First-principles data

- HfO₂ (space group Pmn2₁), under +2.25% shear between [100] and [010]: DFT-r2SCAN electron effective mass m* 1.09 mₑ
- CaO₆SeZr (space group P312), (112̄0) biaxial strain, ε = -0.8%: DFT-r2SCAN electron effective mass m* 0.57 mₑ
- chalcostibite CuS₂Sb, under uniaxial strain of -2.4% in the [010] direction: DFT-PBEsol electron effective mass m* 0.75 mₑ
- AgNaO₄PTl (space group I4̄): DFT-HSE06 electron effective mass m* 0.61 mₑ
- Br₅HfIK₂ (space group I4mm): r2SCAN+rVV10 (remark: doubtful) electron effective mass m* 1.14 mₑ
- ordered Cd₀.₆₂₅Hg₀.₃₇₅S (space group P3m1): MS1 electron effective mass m* 0.09 mₑ
- In4C2SSe (space group I-4): SOGGA electron effective mass m* 0.06 mₑ
- Pb₄SSnTe₄ (space group I4/mmm): DFT-PBEsol (remark: doubtful: the gap is so narrow that the bands may be inverted) electron effective mass m* 0.16 mₑ